Calculated properties

Formula; Case; Method; Remark; Binding energy (positive if bound) relative to interstitial H 7.2 Å into the 4H-SiC (Fermi level at mid-gap of 4H-SiC) [eV]
regular C-C bond with added H near the interface of SiO2 on the polar faces of 4H-SiC (model 4); 1.1 Å into the 4H-SiC from interface 1, the Si face, (0001), of 4H-SiC against SiO2; r²SCAN; "one site in one model; the passivant doesn't stay bonded at the defect; the defect moves or rebonds away from this site; not checked against measurements"; 1.65